Computed values

[hybrid DFT (HSE06)] KLi6PtO6 in R-3m: largest magnitude of the magnetisation integrated over one Pt-centred atomic sphere = 0.37 μB
[DFT (r2SCAN)] ZrMnPd₁₄ in P4/mmm: ΔHf = -0.32 eV per atom
[DFT (r2SCAN)] SrCoZr₂N₄ in Cmcm: NN Co–N separation = 1.93 Å, NN Zr–N separation = 2.14 Å, NN Sr–N separation = 2.56 Å
[DFT (r2SCAN)] KNiScS₃ in P2₁/m: computed minimum vertical gap between the valence and conduction bands = 0.19 eV
[DFT (r2SCAN)] Y₃MnC₃ in Cmcm: ΔHf = -0.41 eV per atom
[DFT (r2SCAN)] NbCoRhGa in F4̄3m: shear modulus of elasticity = 74.8 GPa, elastic modulus (E) = 200 GPa, Poisson's ratio = 0.34, volumetric mass density = 9.50 g/cm^3, inverse volume compressibility = 208 GPa, universal elastic anisotropy index = 1.6
[DFT (r2SCAN)] Mg₅AuIn in P4/mmm: orbital-resolved DOS at EF for Au 5d (eV⁻¹ per Au atom) = 0.025, orbital-resolved DOS at EF for In 5s (eV⁻¹ per In atom) = 0.046, orbital-resolved DOS at EF for In 5p (eV⁻¹ per In atom) = 0.65
[r2SCAN+rVV10] Sr₂SnSeS₃ in Ama2: energy separation between the two highest valence bands = 0.28 eV
[DFT (r2SCAN)] Sr₂RhGe₂ in C2/m: ΔHf = -0.69 eV per atom
[r2SCAN+rVV10 shifted to the HSE06 gap] KNH₂SeO₃ in P2₁/c: n(0) = 1.63, high-frequency dielectric constant = 2.66, refractive index at 589 nm = 1.65, birefringence Δn at long wavelengths = 0.047, birefringence Δn at 589 nm = 0.049, Abbe coefficient = 56
[r2SCAN+rVV10] Ba3Au4Bi4 in Immm: DOS at EF = 0.22 per eV per atom
[r2SCAN+rVV10] oxammite ((NH₄)₂C₂O₄·H₂O): a-axis hole effective mass = 4.2 m₀, b-axis hole mass mh,b = 9.2 m₀, c-axis hole mass mh,c = 13 m₀